Simulation summary

[RPBE] 2H-WS2 [P63/mmc], vacancy of S next to interstitial H, 2H polytype, at the measured lattice, charge +1, C3v symmetry: average distance between the defect H atom and 3 neighboring W atoms = 2.047 Å
[DFT-PBEsol] 2H-tungsten diselenide [P63/mmc, hexagonal], complex of a Se vacancy and a H interstitial defect, 2H stacking, experimental cell dimensions, defect charge +1, trigonal C3v configuration: average distance between the defect H atom and 3 neighboring W atoms = 2.042 Å